1. amorphous MoO3 with 4.1 OH per nm² (a model of molybdenum's native oxide) versus methylated amorphous SiO2 (a model of SiOCH), with 2.8 Si-CH3 and 1.4 OH per nm², initial uptake of bis(ethylcyclopentadienyl)ruthenium with no inhibitor, precursor at 10 Pa: transition-state theory on rev-vdW-DF2//r²SCAN+rVV10 (no better than guessing on published processes) (remark: this method missed its lab check on sticking probabilities; first steps on ideal surfaces, not a film's selectivity; one patch of a glass that a learned potential made; the slab may have a lower form; this approach missed its lab check on selectivity; uptake on SiOCH may be too high) log10 of the uptake rate on oxidised Mo over that on SiOCH (250 °C) 11.4, log10 of the uptake rate on oxidised Mo over that on SiOCH (350 °C) 8.9